Computed values

## Al4Sb3As in P-43m, interstitial H, an ordered alloy
HSE results
r_min(H–As), charge state q = +1: 1.57 Å
r_min(H–Al), charge state q = -1: 1.83 Å